Simulation summary

1. amorphous In-Ga oxide (In:Ga = 1:5), O atom (bonded to 1 In and 2 Ga; 3.31 Å from the defect) at an O vacancy (charge 0; the missing O was bonded to 3 Ga; nearest metals Ga at 1.5 Å, Ga at 1.7 Å, Ga at 1.9 Å, Ga at 3.6 Å and Ga at 3.6 Å): HSE06 on r²SCAN geometries (remark: such values missed their lab check; a learned potential made the glass) quadrupole coupling C_Q of ¹⁷O 6.14 MHz
2. amorphous In-Zn oxide (In:Zn = 5:1), O atom (bonded to 1 In and 3 Zn; 3.85 Å from the defect) at interstitial H (charge +1; as a hydroxyl; nearest metals Zn at 2.4 Å, In at 2.6 Å, Zn at 2.7 Å, In at 2.7 Å and In at 2.8 Å): r²SCAN (remark: such values missed their lab check; a learned potential made the glass; the sign means little, as η is near 1) quadrupole coupling C_Q of ¹⁷O -2.86 MHz, field-gradient asymmetry η 0.90
3. amorphous In-Ga-Zn-O (In:Ga:Zn = 1:4:1), O atom (bonded to 3 Ga and 1 Zn at 1.89 to 2.19 Å), quenched sample no. 3, free of defects: r²SCAN with semicore states (remark: such values missed their lab check; a learned potential made the glass) quadrupole coupling C_Q of ¹⁷O 2.64 MHz
4. amorphous InGaO_x (In/Ga = 1/2), O atom (bonded to 2 In and 2 Ga; 3.70 Å from the defect) at interstitial H (charge -1; as a hydroxyl; nearest metals Ga at 2.4 Å, Ga at 2.5 Å, Ga at 2.6 Å, Ga at 2.6 Å and In at 2.8 Å): LAK on r²SCAN geometries (remark: such values missed their lab check; a learned potential made the glass; metals trap two of the electrons, and in HSE06 such forms are almost never as stable as charge +1; includes a lasting rearrangement of the glass) quadrupole coupling C_Q of ¹⁷O -2.62 MHz
5. amorphous GaZnO_x (Ga/Zn = 1/1), O atom (bonded to 2 Ga and 1 Zn; 3.08 Å from the defect) at an O vacancy (charge 0; the missing O was bonded to 2 Ga and 1 Zn; nearest metals Ga at 1.5 Å, Ga at 1.7 Å, Zn at 2.5 Å, Ga at 3.5 Å and Ga at 3.8 Å): LAK on r²SCAN geometries (remark: such values missed their lab check; a learned potential made the glass) quadrupole coupling C_Q of ¹⁷O 4.41 MHz
6. amorphous GaZnO_x (Ga/Zn = 2/1), O atom (bonded to 3 Ga; 2.79 Å from the defect) at an O vacancy (charge +2; the missing O was bonded to 2 Ga and 1 Zn; nearest metals Ga at 1.9 Å, Ga at 2.2 Å, Zn at 2.5 Å, Ga at 3.4 Å and Ga at 3.5 Å): LAK on r²SCAN geometries (remark: such values missed their lab check; a learned potential made the glass) quadrupole coupling C_Q of ¹⁷O 4.01 MHz
7. amorphous In-Ga-Zn-O (In:Ga:Zn = 2:3:1), O atom (bonded to 1 In and 2 Ga at 1.83 to 2.16 Å), quenched sample no. 5, free of defects: r²SCAN with semicore states (remark: such values missed their lab check; a learned potential made the glass) quadrupole coupling C_Q of ¹⁷O 4.54 MHz
8. amorphous InGaZnO4 cooled from the melt at 270 K/ps, O atom (bonded to 1 In, 2 Ga and 1 Zn; 2.62 Å from the defect) at an O vacancy holding one H (charge -1; as H on metal; the missing O was bonded to 1 In, 1 Ga and 2 Zn; nearest metals Ga at 1.7 Å, Zn at 1.9 Å, In at 2.1 Å, Zn at 2.2 Å and Zn at 3.4 Å): r²SCAN (remark: such values missed their lab check; a learned potential made the glass; metals trap two of the electrons, and in HSE06 such forms are almost never as stable as charge +1) quadrupole coupling C_Q of ¹⁷O -2.85 MHz, field-gradient asymmetry η 0.47
9. amorphous In-Ga-Zn oxide (In:Ga:Zn = 3:2:1), O atom (bonded to 4 In; 3.08 Å from the defect) at an O vacancy (charge 0; the missing O was bonded to 3 In and 1 Ga; nearest metals In at 1.9 Å, In at 2.1 Å, In at 2.4 Å, Ga at 2.4 Å and Ga at 3.7 Å): r²SCAN (remark: such values missed their lab check; a learned potential made the glass; it may ionize in a larger cell) quadrupole coupling C_Q of ¹⁷O -1.76 MHz, field-gradient asymmetry η 0.37
10. amorphous In-Ga-Zn-O (In:Ga:Zn = 3:1:1), O atom (bonded to 4 In; 3.06 Å from the defect) at interstitial H (charge -1; as a hydroxyl; nearest metals Ga at 2.5 Å, In at 2.6 Å, In at 2.6 Å, Ga at 2.6 Å and In at 3.1 Å): r²SCAN (remark: such values missed their lab check; a learned potential made the glass; metals trap two of the electrons, and in HSE06 such forms are almost never as stable as charge +1) quadrupole coupling C_Q of ¹⁷O 1.49 MHz, field-gradient asymmetry η 0.73
11. amorphous In-Ga oxide (In:Ga = 2:1), O atom (bonded to 3 In; 3.78 Å from the defect) at interstitial H (charge +1; as a hydroxyl; nearest metals In at 2.5 Å, In at 2.5 Å, In at 2.6 Å, In at 2.9 Å and Ga at 3.0 Å): r²SCAN (remark: such values missed their lab check; a learned potential made the glass) quadrupole coupling C_Q of ¹⁷O 4.77 MHz, field-gradient asymmetry η 0.72
12. amorphous In-Ga-Zn-O (In:Ga:Zn = 4:1:1), O atom (bonded to 2 In, 1 Ga and 1 Zn; 3.23 Å from the defect) at an O vacancy (charge 0; the missing O was bonded to 2 In and 1 Ga; nearest metals In at 1.3 Å, In at 1.9 Å, Ga at 2.6 Å, Zn at 3.1 Å and In at 3.9 Å): HSE06 on r²SCAN geometries (remark: such values missed their lab check; a learned potential made the glass) quadrupole coupling C_Q of ¹⁷O 2.76 MHz
13. amorphous InGaO_x (In/Ga = 1/1), O atom (bonded to 2 In and 1 Ga; 3.39 Å from the defect) at an O vacancy holding one H (charge +1; as H on metal; the missing O was bonded to 3 In and 1 Ga; nearest metals In at 2.0 Å, In at 2.1 Å, Ga at 2.4 Å, In at 2.6 Å and In at 3.8 Å): LAK on r²SCAN geometries (remark: such values missed their lab check; a learned potential made the glass) quadrupole coupling C_Q of ¹⁷O 2.85 MHz
14. amorphous In-Zn oxide (In:Zn = 2:1), O atom (bonded to 3 In and 1 Zn; 3.58 Å from the defect) at interstitial H (charge -1; as a hydroxyl; nearest metals In at 2.4 Å, In at 2.7 Å, In at 2.7 Å, In at 2.8 Å and Zn at 2.8 Å): r²SCAN (remark: such values missed their lab check; a learned potential made the glass; the structure isn't a minimum in HSE06; it may ionize in a larger cell; metals trap two of the electrons, and in HSE06 such forms are almost never as stable as charge +1) quadrupole coupling C_Q of ¹⁷O -2.85 MHz, field-gradient asymmetry η 0.11
15. amorphous GaZnO_x (Ga/Zn = 5/1), O atom (bonded to 3 Ga at 1.82 to 1.95 Å) (the lower in coupling of 2 such), quenched sample no. 3, free of defects: r²SCAN with semicore states (remark: such values missed their lab check; a learned potential made the glass) quadrupole coupling C_Q of ¹⁷O 5.63 MHz
16. amorphous In-Ga-Zn-O (In:Ga:Zn = 1:3:6), O atom (bonded to 1 Ga and 3 Zn at 1.86 to 2.08 Å), quenched sample no. 6, free of defects: r²SCAN with semicore states (remark: such values missed their lab check; a learned potential made the glass) quadrupole coupling C_Q of ¹⁷O -3.13 MHz